Calculated properties

B2GP-PLYP-D3(BJ)//ωB97X-D3(BJ) run on gas-phase dissociation Pt(CO)3(py) → Pt(CO)2(py) + CO, py: pyridine (remark: not checked against measurements) finished: BDE at 0 K = 0.72 eV
B2GP-PLYP-D3(BJ)//ωB97X-D3(BJ) run on gas-phase dissociation SnCl3(hfac) → SnCl3 + hfac, hfac: hexafluoroacetylacetonato (remark: not checked against measurements) finished: BDE at 0 K = 3.21 eV
CCSD(T)//ωB97X-D3(BJ) run on gas-phase dissociation Pt(CO)2(NCMe) → Pt(CO)(NCMe) + CO, NCMe: acetonitrile (remark: not checked against measurements) finished: BDE at 0 K = 0.53 eV
CCSD(T)//ωB97X-D3(BJ) run on gas-phase dissociation GaH(NMe2)2 → Ga(NMe2)2 + H (remark: not checked against measurements) finished: BDE at 0 K = 3.52 eV
CCSD(T)//ωB97X-D3(BJ) run on gas-phase WF4(NH2) fragmenting into WF3(NH2) and atomic fluorine (remark: not checked against measurements) finished: BDE at 0 K = 5.18 eV
r2SCAN-D4//ωB97X-D3(BJ) run on the gas-phase dissociation As(NH2)(OtBu)2 → As(NH2)(OtBu) + OtBu (remark: not checked against measurements) finished: BDE at 0 K = 3.06 eV
CCSD(T)//ωB97X-D3(BJ) run on gas-phase dissociation GeH3(OtBu) → GeH3 + OtBu (remark: not checked against measurements) finished: BDE at 0 K = 3.83 eV
ωB97M-V//ωB97X-D3(BJ) run on gas-phase dissociation Sn(Me-amd)2 → Sn(Me-amd) + Me-amd, Me-amd: N,N'-dimethylacetamidinato (remark: not checked against measurements) finished: BDE at 0 K = 3.12 eV
PBE0-D3(BJ)//ωB97X-D3(BJ) run on gas-phase dissociation Ti(CH2Ph)Cl3 → TiCl3 + CH2Ph (remark: not checked against measurements) finished: BDE at 0 K = 1.79 eV
CCSD(T)//ωB97X-D3(BJ) run on gas-phase dissociation CrCp(OH) → Cr(OH) + Cp (remark: not checked against measurements) finished: BDE at 0 K = 3.57 eV
r2SCAN-D4//ωB97X-D3(BJ) run on the gas-phase dissociation Fe(CO)4(NMe3) → Fe(CO)4 + NMe3 (remark: not checked against measurements; the double hybrid and the other functionals disagree; a ground state's spin is unsure) finished: BDE at 0 K = 1.28 eV
CCSD(T)//ωB97X-D3(BJ) run on gas-phase dissociation TaCl4(NHMe) → TaCl3(NHMe) + Cl (remark: not checked against measurements) finished: BDE at 0 K = 3.87 eV
ωB97M-V//ωB97X-D3(BJ) run on cleavage of the Pt(CO)3–pyridine dative bond in gas-phase Pt(CO)3(py), giving Pt(CO)3 + pyridine, py: pyridine (remark: not checked against measurements) finished: BDE at 0 K = 0.29 eV
r2SCAN-D4//ωB97X-D3(BJ) run on gas-phase dissociation MnCp(CO)(SMe2) → Mn(CO)(SMe2) + Cp (remark: not checked against measurements) finished: BDE at 0 K = 3.69 eV
PBE0-D3(BJ)//ωB97X-D3(BJ) run on gas-phase dissociation Cr(CO)4(SMe2) → Cr(CO)3(SMe2) + CO (remark: not checked against measurements) finished: BDE at 0 K = 1.86 eV
B2GP-PLYP-D3(BJ)//ωB97X-D3(BJ) run on gas-phase dissociation CoFCl(tmeda) → CoF(tmeda) + Cl, tmeda: tetramethylethylenediamine (remark: not checked against measurements; spin-contaminated) finished: BDE at 0 K = 4.77 eV
ωB97M-V//ωB97X-D3(BJ) run on gas-phase dissociation Hf(NHMe)(NMe2)3 → Hf(NHMe)(NMe2)2 + NMe2 (remark: not checked against measurements) finished: BDE at 0 K = 4.12 eV
PBE0-D3(BJ)//ωB97X-D3(BJ) run on gas-phase dissociation Co(vtms)(CO)(NO) → Co(vtms)(NO) + CO, vtms: vinyltrimethylsilane (remark: not checked against measurements) finished: BDE at 0 K = 1.42 eV
r2SCAN-D4//ωB97X-D3(BJ) run on loss of NiPr2 from ScCl2(NiPr2) to give ScCl2 in the gas phase (remark: not checked against measurements) finished: BDE at 0 K = 3.92 eV
CCSD(T)//ωB97X-D3(BJ) run on the gas-phase dissociation ZrF4(AsH3) → ZrF3(AsH3) + F (remark: not checked against measurements) finished: BDE at 0 K = 6.80 eV
PBE0-D3(BJ)//ωB97X-D3(BJ) run on the gas-phase dissociation RuH(hfac)(CO)2 → Ru(hfac)(CO)2 + H, hfac: hexafluoroacetylacetonato (remark: not checked against measurements) finished: BDE at 0 K = 2.73 eV
r2SCAN-D4//ωB97X-D3(BJ) run on gas-phase dissociation LaCp2H → LaCp2 + H (remark: not checked against measurements) finished: BDE at 0 K = 2.76 eV
B2GP-PLYP-D3(BJ)//ωB97X-D3(BJ) run on gas-phase dissociation VCl3(NHtBu) → VCl2(NHtBu) + Cl (remark: not checked against measurements; spin-contaminated) finished: BDE at 0 K = 2.84 eV
CCSD(T)//ωB97X-D3(BJ) run on gas-phase dissociation Sc(SiMe3)Cl2 → ScCl2 + SiMe3 (remark: not checked against measurements) finished: BDE at 0 K = 2.63 eV
r2SCAN-D4//ωB97X-D3(BJ) run on the gas-phase dissociation Co(vtms)(CO)2(NO) → Co(vtms)(CO)(NO) + CO, vtms: vinyltrimethylsilane (remark: not checked against measurements) finished: BDE at 0 K = 1.42 eV
r2SCAN-D4//ωB97X-D3(BJ) run on gas-phase dissociation SbMe2(OSiMe3) → SbMe(OSiMe3) + CH3 (remark: not checked against measurements) finished: BDE at 0 K = 2.31 eV
CCSD(T)//ωB97X-D3(BJ) run on gas-phase dissociation GeCl3(NMe2) → GeCl3 + NMe2 (remark: not checked against measurements) finished: BDE at 0 K = 3.25 eV
ωB97M-V//ωB97X-D3(BJ) run on the gas-phase dissociation TiCl4(py) → TiCl3(py) + Cl, py: pyridine (remark: not checked against measurements) finished: BDE at 0 K = 2.80 eV
B2GP-PLYP-D3(BJ)//ωB97X-D3(BJ) run on gas-phase dissociation TeCl(OSiMe3) → TeCl + OSiMe3 (remark: not checked against measurements) finished: BDE at 0 K = 2.93 eV
CCSD(T)//ωB97X-D3(BJ) run on loss of SiCl3 from In(SiCl3)Cl2 to give InCl2 in the gas phase (remark: not checked against measurements) finished: BDE at 0 K = 2.56 eV
CCSD(T)//ωB97X-D3(BJ) run on gas-phase dissociation Ni(EtCp)H → NiH + EtCp (remark: not checked against measurements) finished: BDE at 0 K = 3.15 eV
B2GP-PLYP-D3(BJ)//ωB97X-D3(BJ) run on gas-phase reaction PCl2[N(SiMe3)2] → PCl2 + N(SiMe3)2, hmds: bis(trimethylsilyl)amido (remark: not checked against measurements) finished: BDE at 0 K = 3.74 eV